DFT results

| Formula | Space group | Case | Functional | Remark | Magnetic moment [μ_B/atom] |
|---|---|---|---|---|---|
| Fe$_{4}$Pt$_{3}$Ni (110) surface | P4/mmm, No. 123 | slab thickness = 9.4 Å | DFT-LDA | - | 1.67 |
| Fe$_{3}$GaAl (10$\bar{1}$1) surface | R$\bar{3}$m, No. 166 | slab thickness = 8.3 Å | GGA-PBEsol | - | 1.06 |
| PbFCl-type NdSF (100) surface | - | slab thickness = 9.7 Å | GGA-PBEsol | - | 1.00 |
| KGeVCl$_{6}$ (11$\bar{2}$0) surface | P312, No. 149 | slab thickness = 6.5 Å | GGA-PBEsol | - | 0.22 |
| Ni$_{2}$Cu (001) surface | C2/c, No. 15 | slab thickness = 4.0 Å | r²SCAN | - | 0.51 |
| BaCaFeN$_{2}$ (010) surface | C2/m, No. 12 | slab thickness = 4.9 Å | HSE | not the ground state | 0.60 |
| FeCo$_{5}$Al$_{4}$ | - | thin (110)-oriented layer, thickness ≈ 8 Å, Sn substituted for the outermost Al | HSE | - | 0.90 |
| MgMn2Rh3 | P4/mmm | (101) surface, 11.4 Å film | GGA-PBEsol | - | 1.31 |
| Li$_{3}$NdBi$_{2}$ (11$\bar{2}$0) surface | P$\bar{3}$m1, No. 164 | slab thickness = 4.7 Å | PBEsol+SOC | - | 0.53 |
| InGaCuO$_{4}$ | Cm, No. 8 | - | r²SCAN | - | 0.14 |
| BaIrSbO$_{6}$ (11$\bar{2}$0) surface | P312, No. 149 | slab thickness = 10.6 Å | HSE | - | 0.11 |
| Ru2CoCu | P-6m2 | (11-20) surface, 3.9 Å film | HSE | - | 1.21 |
| ZrFe$_{4}$Si$_{2}$ | P4$_{2}$/mnm, No. 136 | - | MS-PBEl | - | 1.14 |
| Cr$_{2}$InCl$_{6}$ (10$\bar{1}$1) surface | P$\bar{3}$1m, No. 162 | slab thickness = 12.7 Å | HISS | - | 0.78 |
| Co$_{3}$PtNi$_{2}$ | - | thin (100)-oriented layer, slab thickness of about 11 Å, surface indexed in the ordered cell | GGA-PBEsol | - | 1.17 |
| Mn$_{2}$FePtPd$_{8}$ | Cm, No. 8 | - | HSE | - | 1.24 |